hexagonal Tb3Mn2C6 (terbium manganese carbide) (P63/m, No. 176)
functional: DFT-r2SCAN
mean Bader basin volume (Tb): 16.1 Å³
mean Bader basin volume (Mn): 12.4 Å³
mean Bader basin volume (C): 11.6 Å³